DFT results

Formula; System; Method; Result
gas-phase formation of B(OCH₃)₃ and CH₄ from B(CH₃)(OCH₃)₂ and CH₃OH by protonolysis; -; ωB97X-D3(BJ); "B-O distance (new bond in the first product) 1.37 Å; B-O Mayer bond order (new bond in the first product) 1.31; Hirshfeld charge on the B in the first product 0.30 e; H-C distance (new bond in the second product) 1.10 Å; H-C Mayer bond order (new bond in the second product) 1.00"
intermediate in the aqueous cleavage of the B-O bond of B(OH)2-OSi(OH)3 (a cluster model of borosilicate glass) by HF2⁻; "no further explicit waters, etchant at 1 mol/L, associative path; at this point: adduct"; B3LYP-D4/C-PCM; "B-O distance (bond to the leaving group) 1.449 Å; B-F distance (new bond) 1.434 Å; angle between the new bond and the bond to the leaving group 110 degrees"